* bare W(110) surface, reaction W(CO)6 → W(CO)5* + CO*, supercell area of 1.13 nm²: RPBE//r2SCAN+rVV10 (remark: r2SCAN+rVV10 missed its lab check on barriers; a lower path may exist; other bonds change too) saddle-point energy relative to the isolated reactants -2.02 eV
* a-SiO₂ (4.1 OH/nm²), reaction O-H* + WCl5 → O-WCl4* + HCl at a full inhibitor layer of bis(dimethylamino)dimethylsilane (bound by SiMe2(NMe2)2 + H* → SiC4H12N* + C2H7N; 2.1 per nm²), less one molecule per cell,, supercell area of 1.45 nm²: r2SCAN+rVV10 (remark: not checked against measurements; one patch of a glass that a learned potential made; the reference layer relaxed to a lower form; the slab has a lower form) saddle-point energy relative to the isolated reactants 0.10 eV, ΔE‡ (from the adsorbed state) 1.04 eV, increase in TS energy caused by the inhibitor, relative to the uninhibited surface, each at its best site 0.64 eV, reaction energy with the products still adsorbed, referenced to the separated reactants -0.38 eV, ΔE_r for non-interacting reactants going to non-interacting products -0.21 eV
* bare Ru(0001), reaction HfCp2Cl2 → Hf(C5H5)2Cl* + Cl* (HfCp2Cl2 = dichlorobis(cyclopentadienyl)hafnium) at a full inhibitor layer of bis(dimethylamino)dimethylsilane (bound by SiMe2(NMe2)2 → SiC6H17N2* + ½ H2; 1.9 per nm²), less one molecule per cell,, 1.57 nm² cell: r2SCAN+rVV10 (remark: not checked against measurements; from a constrained structure, not a true saddle) saddle-point energy relative to the isolated reactants -0.76 eV, ΔE‡ (from the adsorbed state) 0.47 eV, increase in TS energy caused by the inhibitor, relative to the uninhibited surface, each at its best site 1.49 eV
* H/O/TiN(111) with a full O layer on the next-layer N sites and an H:O ratio of 1:3, H sitting on O, reaction O-H* + MoOF4 → O-MoF4(OH)*, supercell area of 0.93 nm²: rev-vdW-DF2//r2SCAN+rVV10 (remark: r2SCAN+rVV10 missed its lab check on barriers) saddle-point energy relative to the isolated reactants -0.93 eV
* bare Pt(111) surface, reaction HfCp2Cl2 → C10H9Cl2Hf* + H* (by C-H scission; HfCp2Cl2 = dichlorobis(cyclopentadienyl)hafnium), supercell area of 1.07 nm²: rev-vdW-DF2//r2SCAN+rVV10 (remark: r2SCAN+rVV10 missed its lab check on barriers; a lower path may exist; its electronic state is in doubt) saddle-point energy relative to the isolated reactants -0.71 eV
* a-HfO₂ (6.7 OH/nm²), reaction O-[C8H11O2Si]* + Hf(NMe2)4 → O-Hf(NMe2)3* + [C8H11O2Si]NMe2* (Hf(NMe2)4 = tetrakis(dimethylamido)hafnium) at a full inhibitor layer of trimethoxy(phenyl)silane (bound by SiPh(OMe)3 + H* → SiC8H11O2* + CH4O; 2.5 per nm²), less one molecule per cell,, supercell area of 1.19 nm²: optB88-vdW//r2SCAN+rVV10 (remark: not checked against measurements; an unconfirmed saddle; one patch of a glass that a learned potential made; the reference layer relaxed to a lower form) saddle-point energy relative to the isolated reactants 0.23 eV, ΔE‡ (from the adsorbed state) 1.48 eV
* amorphous Si₃N₄ surface with 4.3 NH₂ nm⁻² and 4.3 NH nm⁻², reaction [C5H7O2]* + Ru(tmm)(CO)3 → [C5H7O2]Ru(tmm)(CO)2* + CO (Ru(tmm)(CO)3 = tricarbonyl(trimethylenemethane)ruthenium) at a full inhibitor layer of acetylacetone (enol) (bound by Hacac + NH2* → C5H7O2* + NH3; 3.4 per nm²), less one molecule per cell,, supercell area of 1.16 nm²: rev-vdW-DF2//r2SCAN+rVV10 (remark: not checked against measurements; an unconfirmed saddle; its edge-sharing tetrahedra may be unusually reactive; one patch of a glass that a learned potential made; the slab has a lower form) saddle-point energy relative to the isolated reactants 1.25 eV, ΔE‡ (from the adsorbed state) 1.84 eV
* amorphous Al2O3 with 7.2 OH per nm², reaction [C2H5O]* + Mo(PhEt)2 → [C2H5O]Mo(PhEt)* + PhEt (Mo(PhEt)2 = bis(ethylbenzene)molybdenum) at a full inhibitor layer of ethanol (bound by EtOH + OH* → C2H5O* + H2O; 5.4 per nm²), less one molecule per cell,, 1.11 nm² cell: HSE06-D3(BJ)//r2SCAN+rVV10 (remark: not checked against measurements; from a constrained structure, not a true saddle; one patch of a glass that a learned potential made; the slab has a lower form; the top may be a constrained point on the way into the layer) saddle-point energy relative to the isolated reactants 2.18 eV